Simulation summary

Within PBE, Mo4MnAs [P4/mcc, tetragonal] is found to have a net moment of 0.0 μB/atom. Within PET-OMAD-S (machine-learned potential), rock-salt GaN [Fm-3m] is found to have a bulk modulus of 247 GPa. Experiment gives it a bulk modulus of 208 GPa (rock salt, high-pressure phase, bulk sample, high-pressure X-ray diffraction). Zr2HfO6 [P-3m1, trigonal] (at 10 GPa) was studied in PBE, where its lattice constant a equals 3.567 Å, its lattice constant c equals 8.738 Å, its density equals 7.881 g/cm³, its mean distance to the nearest neighbour equals 2.181 Å, its shortest distance from O to its first shell of neighbours equals 2.175 Å and its longest distance from O to its first shell of neighbours equals 2.191 Å. ordered Mo0.75W0.25S2 [Pmm2, orthorhombic] was studied in PBE+D3(BJ), where its hole mass (harmonic mean over directions) equals 0.693 m_e. Within rev-vdW-DF2, hexagonal boron nitride (-3% biaxial strain in the (0001) plane) is found to have an energy relative to the unstrained cell of 59.24 meV/atom and a mean in-plane stress, positive in tension of -37.80 GPa. PbSrZrSnO6 [P4/mmm, tetragonal] was studied in PBEsol, where its energy of formation equals -2.4 eV/atom. BaSrRu2O6 [Fm-3m] (-1.5% biaxial strain in the (111) plane) was studied in LDA, where its density of states within about 0.2 eV of the Fermi level equals 0.797 states/eV per atom, its spin polarisation near the Fermi level equals 6.66 % and its largest spin moment on one atom equals 0.640 μB. Within PBE, zinc-blende cadmium telluride [F-43m, cubic] (-0.8% uniaxial strain along [001]) is found to have an energy relative to the unstrained cell of 0.180 meV/atom and a uniaxial stress, positive in tension of -0.185 GPa.